Simulation summary

Q: What does r²SCAN ΔSCF on r²SCAN+rVV10 geometries give for a surface O atom (bonded to Si, and to Hf of the adsorbate; 0.3 Å below the adsorbate-free surface's top heavy atom) beside the adsorbed product of the step O-Hf(OMe)3* → O-HfH(OMe)2* + H2C=O (earlier: Hf(OMe)4 monomer binds at O-H and loses OMe as MeOH) on α-cristobalite SiO2(101) with 4.9 single silanols per nm² (coverage 0.61 per nm²) (remark: its lab check passed, but had no case like this; the product may have lower forms)?
A: The binding energy Eb of the oxygen 1s level with respect to the vacuum level of the surface without adsorbates (calibrated to one measured line) is 537.16 eV, the ΔEB(O 1s) relative to the substrate line is -0.81 eV, the initial-state term of ΔEB(O 1s) relative to the substrate line is -0.28 eV and the screening component of the substrate-referenced oxygen 1s binding-energy shift is -0.53 eV.